zinc-blende GaSb [F-43m], neutral Ga vacancy, 32-atom cell; DFT (PBE); mean outward shift of the defect site's first shell of neighbours -0.357 Å; largest shift of a host atom 0.357 Å